At the HSE03 level, neutral H in an interstitial position in rhombohedral SnY2C (space group #166) (calculated in a cell of 28 atoms) shows a density of states within about 0.4 eV of the Fermi level of 0.274 states/eV per atom. At the r2SCAN+SOC level, a sheet of SnI2O6F2 (space group P21) (1 layer) shows an ionization potential of 7.57 eV. According to HSE06, a (001)-cut slab of AgBS2 (roughly 9 angstroms thick, using the ordered phase's crystallographic axes) has an electron affinity of 3.85 eV. According to vdW-DF-C09, a Hg dopant on an In site (site 4 of 4) in tetragonal In9LaCa2 (space group #123) (substitution level 1/18) has a density of states within about 0.4 eV of the Fermi level of 0.506 states/eV per atom. According to MACE-MPA-0 (machine-learned potential), neutral antisite Hf on the Ta sublattice in a sheet of TaHf2Se6 (vs. pure elements, 36 atoms/cell) has a formation energy of -1.79 eV. According to LDA, Si substituting for B in CsB3H3 (space group Fm-3m) (1 in 24) (remark: doubtful) has a net spin moment of the cell of 0.500 μB and a largest spin moment on one atom of 0.008 μB. According to HSE12s, monoclinic HgSn5Se6 (space group #12) has a density of states within about 0.4 eV of the Fermi level of 0.169 states/eV per atom. According to r2SCAN+D3(BJ), a W dopant on a Sc site (12-fold site) in monoclinic Pd4Sc5Si6 (space group #12) (substitution level 1/10) has a density of states within about 0.4 eV of the Fermi level of 0.373 states/eV per atom. At the HSE06 level, a (110)-oriented surface of tetragonal Y8Ca (space group #139) (t_film = 7.5 Å) shows a density of states within about 0.2 eV of the Fermi level of 1.358 states/eV per atom. According to PBEsol, orthorhombic ordered Cd0.2Hg0.2Zn0.6Se (space group #44) has a volume of 24.7 Å³/atom. At the BEEF-vdW level, HfFeIr2CoNiGa2 (space group I212121) shows a density of states within about 0.4 eV of the Fermi level of 0.540 states/eV per atom, a spin polarisation near the Fermi level of -39.09 % and a largest spin moment on one atom of 2.618 μB. According to PBEsol, a neutral Ta interstitial in Ta2AlC (space group R3m) (28-atom cell, from the pure elements) (remark: doubtful: the cell, or its vacuum, may be too small for this result) has a formation energy of 3.17 eV.